{"formula": "NiSc7I12", "sg": "#148", "xc": "r²SCAN+rVV10", "volume [Å³ per atom]": 32.0}
{"formula": "NaPbIF2", "sg": "#11", "xc": "HSE06+D3", "computed band gap [eV]": 4.22}
{"formula": "Ta2Os5SiB2", "sg": "#127", "xc": "PBE", "volume [Å³ per atom]": 12.9}
{"formula": "YNi2Ge3", "sg": "#139", "xc": "r2SCAN", "net moment [μB per atom]": 0.00}
{"formula": "AgNO3", "sg": "#161", "xc": "r2SCAN", "net moment [μB per atom]": 0.00}
{"formula": "LuNi4P2", "sg": "#136", "xc": "PBEsol+DMFT at 600 K with a fixed double counting", "magnetic ions' share of the states at the poorer edge of the gap by DMFT, taken as 0 if there is no gap or a wide band sets it [%]": 0.0}
{"formula": "CaUO4", "sg": "P4/mbm", "case": "no spin", "xc": "r2SCAN", "energy of formation [eV per atom]": -3.42, "measured": "CaUO4 (R-3m): formation enthalpy -2002.3 kJ/mol, or -3.4587 eV/atom (298.15 K, solution calorimetry)"}
{"formula": "KNaS", "sg": "#70", "xc": "HSEsol", "volume [Å³ per atom]": 27.7}
{"formula": "MnH2BO3(OH)", "sg": "#4", "xc": "PBE", "volume [Å³ per atom]": 10.7}
{"formula": "CsCoMnF6", "sg": "C2/m", "xc": "r²SCAN+U", "remark": "the magnetic order is undecided", "net moment [μB per atom]": 0.33}
{"formula": "Ca2RuH4", "sg": "#139", "xc": "r²SCANh", "energy of formation [eV per atom]": -0.60}
{"formula": "Na2PtO2", "sg": "#71", "xc": "r2SCAN", "energy of formation [eV per atom]": -1.25}
{"formula": "YGaAl", "sg": "#187", "xc": "PBE", "energy of formation [eV per atom]": -0.59}
{"formula": "double perovskite Sr2VMoO6", "xc": "HSE06", "computed least direct gap [eV]": 1.44, "density [g/cm³]": 5.73}
{"formula": "HfTaMo2", "sg": "#225", "xc": "PBE", "net moment [μB per atom]": 0.00}
{"formula": "CdZnS2", "sg": "Pmc21", "xc": "r²SCAN+rVV10", "energy given off on taking up O2 [eV per molecule]": 3.98, "mass that the first step takes up as O2 [%]": 26.5}